First-principles data

Within r2SCAN+rVV10, the band of the bend of OH bonded to Si (mixed with the Si-O stretch of OH bonded to Si; the lower in wavenumber of 2 such; one mode per cell) at the reacting site before the step O-H* + O-SiH3* → (O)2SiH2* + H2 (earlier: SiH3(NiPr2) binds at O-H and loses NiPr2 as HNiPr2) on amorphous SiO2 with 4.1 OH per nm² (1.5 nm² cell) (remark: such values missed their lab check in r2SCAN+rVV10; one small patch, and a learned potential made the glass) is found to have a harmonic wavenumber of 987 cm-1.